Simulation summary

We ran DFT (r2SCAN) on the (011) surface plane of monoclinic Ni2CoV3Si3 [P2_1/c] and found that its surface energy is 2.5 J/m². When BaCoPtO4 [Cm] is calculated with r2SCAN+U, the density is 7.70 g/cm³ and the energy above competing phases is 59 meV/atom. We ran r2SCAN+U on the (011) surface plane of orthorhombic FeKO2 [Pna2_1] (remark: may be polar) and found that its surface energy is 1.0 J/m². When tetragonal Al3Cd2Ag3O8 [P-4] is calculated with DFT (r2SCAN), the net moment is 0.0 μB per atom. We ran hybrid DFT (HSE06) on monoclinic NiCuF7 [C2/c] and found that its calculated least direct gap is 1.81 eV. When the (001) surface of NbFe2C2 [P-3m1] is calculated with DFT (r2SCAN), the surface energy is 1.7 J/m². We ran r2SCAN+rVV10 on orthorhombic GaZnPS [Pbcn] and found that its density is 3.90 g/cm³ and its cohesive energy is 3.47 eV/atom. When tetragonal RuMgSb [P4/nmm] is calculated with the learned potential PET-MAD, at its own relaxed structure and not DFT's, the volume in a learned potential, at its own relaxed structure is 19.47 Å³ per atom, the formation energy in a learned potential, at its own relaxed structures is -0.355 eV per atom and the energy above rivals in a learned potential, at its own relaxed structures is -22 meV per atom. When rhombohedral Ca3N2 [R32] is calculated with r2SCAN, of the electrons alone, at long wavelengths, the refractive index is 2.499 and the birefringence is 0.226. When monoclinic NbAlInTe5 [P2] is calculated with r2SCAN+rVV10, the energy of formation is -0.5 eV per atom. We ran DFT (r2SCAN) on the (311) surface of ScAuGe [F-43m] (remark: may be polar) and found that its surface energy is 1.5 J/m². When tetragonal BeCdSe2 [I-42d] (light: 450, lifetime: 1, gap: HSE06, bands: semilocal) is calculated with AMSET (on r2SCAN's bands), the mobility of electrons in the cell is 217.7 cm²/(V s) and the mobility of holes in the cell is 33.5 cm²/(V s). We ran DFT (r2SCAN) on tetragonal MoNb2O6 [P4_2nm] and found that its volume is 12 Å³ per atom. We ran r2SCAN+rVV10 on the (0001) surface of Ac3MgAgAs4 [R3m] (remark: may be polar) and found that its surface energy is 0.9 J/m². We ran r2SCAN+rVV10 on monoclinic PbCdO4H2 [P2_1/c] and found that its shear modulus is 48 GPa and its Young's modulus is 128 GPa. We ran DFT (r2SCAN) on Pt9Si [C2/m] and found that its energy of formation is -0.2 eV per atom. We ran r2SCAN+rVV10 on BaSi(PO4)2 [C2/m] and found that its volume is 12 Å³ per atom. When triclinic AgMoBaP3 [P1] (treated as non-magnetic) is calculated with DFT (r2SCAN), the energy of formation is -0.6 eV per atom. When LaMn2P2 [I4/mmm] is calculated with DFT (r2SCAN), the density is 5.57 g/cm³, the energy above competing phases is 9 meV/atom, the cohesive energy is 4.48 eV/atom and the states at Fermi level is 0.45 per eV per atom. We ran DFT (r2SCAN) on the (11-20) surface plane of hexagonal AlMn3Nb2 [P6_3/mmc] and found that its surface energy is 2.3 J/m². We ran DFT (r2SCAN) on TiTa3N6 [C2] and found that its volume is 12 Å³ per atom. When rhombohedral Mo4Si [R-3c] is calculated with DFT (r2SCAN), the volume is 15 Å³ per atom. When rhombohedral SiB2CS2 [R-3m] is calculated with diffusion Monte Carlo on cohesion (with LDA's fixed nodes, against r2SCAN+rVV10), the correction by diffusion Monte Carlo to the cohesive energy is -0.15 eV per atom. When monoclinic SnFe3Si [Cm] is calculated with DFT (r2SCAN), the volume is 16 Å³ per atom.